Simulation summary

Fe2PtCu2Ni2 [#12] by PBEsol+DMFT => maximum dynamically screened moment of a d shell in the paramagnetic state 2.445 μ_B, max. d-shell μ_inst 2.695 μ_B
ScRuIn5 [#123] by PBEsol+DMFT => maximum dynamically screened moment of a d shell in the paramagnetic state 0.109 μ_B, max. d-shell μ_inst 1.434 μ_B, quasiparticle mass enhancement factor m*/m_b 1.073
MnAl [Pm-3m], +0.8% biaxial strain in the (001) plane by PBEsol+DMFT => maximum dynamically screened moment of a d shell in the paramagnetic state 1.941 μ_B, max. d-shell μ_inst 2.554 μ_B, quasiparticle mass enhancement factor m*/m_b 4.335
LiVOsSn [#216], with the lattice vectors of LiNbOsSn by PBEsol+DMFT => maximum dynamically screened moment of a d shell in the paramagnetic state 0.129 μ_B, max. d-shell μ_inst 1.881 μ_B